Simulation summary

| Compound | Space group | System | Functional | Calculated electronic band gap [eV] |
|---|---|---|---|---|
| ScHfP2 | I41/amd | (110) surface, 9.2 Å film | hybrid DFT (HSE06) | 0.00 |
| Y3CuO6(1 1 0) surface | #2 | 5.8 Å thick | hybrid DFT (HSE06) | 2.51 |
| InHBr(0 1 0) surface | #12 | 13.1 Å thick | DFT-PBEsol | 2.15 |
| InGa4AsSb4 | Imm2 | (100) surface, 4.3 Å film | DFT-PBEsol | 1.07 |
| Mg2MnGaN4 | Pmn21 | (110) surface, 8.5 Å film | MS1 | 1.09 |
| Rb2Na2Pb4SbAs3 | Cm | - | r²SCAN-L | 0.51 |
| Nb4Ru5Zn(1 1 0) surface | #123 | 4.4 Å thick | hybrid DFT (HSE06) | 0.00 |
| Mn2Ru2Rh2SiGe | #115 | - | DFT-PBEsol | 0.00 |